crystal & case & functional & frozen-ion piezoelectric constant e33 [C m⁻²] & ionic contribution to the piezoelectric coefficient e33 [C m⁻²] & frozen-ion elastic constant C33 [GPa] \\
\hline
wurtzite AlN with Ca on 8.33% of the cation sites and Ge on 8.33% of the cation sites & stress-free, one quasi-random Al40Ca4Ge4N48 cell, single domain & r²SCAN+rVV10 & -0.45 & 1.89 & 441 \\